Simulation summary

Calculations on Sc₂Ge (P6₃/mmc) with r2SCAN yield a density of states within about 0.2 eV of the Fermi level of 1.332 states/eV per atom. With optB88-vdW, we obtain for La2AgSi (Fm-3m) a formation energy of -0.5 eV per atom. With PBEsol, we obtain for InAlBAs3 (Pmn21) a transverse speed of sound in a polycrystal of 2.962 km/s and an elastic Debye temperature of 356.2 K. Calculations on Cd₂Si₂P₃Bi (C2) with LDA yield a formation energy of 0.0 eV per atom.